Simulation summary

crystal, system, functional, remark, transition level above valence band of 4H-SiC (+2/0) [eV]
near-interface oxygen vacancy at SiO2/4H-SiC(1-100), "5.5 Å from interface 1 in a-SiO2, coordinated by 2 Si", HISS, one site in one model; the same calculation in HSE06 missed its lab check, 0.89